Q: What does r²SCAN give for monoclinic lithium cerium scandium selenide Li₂CeScSe₄ [P2/m, monoclinic]?
A: The magnetisation μ0M is 0.063 T.

Q: What does r²SCAN+U give for rhombohedral thallium nickel hafnium oxide Tl₂NiHfO₆ [R3, rhombohedral]?
A: The Hf 5d PDOS per atom integrated over occupied states is 1.7, the centroid of the occupied Hf 5d PDOS (E_VBM = 0) is -3.50 eV, the O 2p PDOS per atom integrated over occupied states is 5.0 and the centroid of the occupied O 2p PDOS (E_VBM = 0) is -2.38 eV.

Q: What does r²SCAN+rVV10 give for monoclinic Rb₈O₃F₂ [C2/m, monoclinic]?
A: The electron effective mass is 0.45 m_e.

Task: estimate the r²SCAN result for orthorhombic Sc₁₂FeAl₃ intermetallic [Cmmm, orthorhombic].
Answer: nearest-neighbour Sc–Fe distance 2.98 angstrom, smallest scandium–scandium separation d_min 2.99 angstrom and nearest-neighbour Sc–Al distance 3.10 angstrom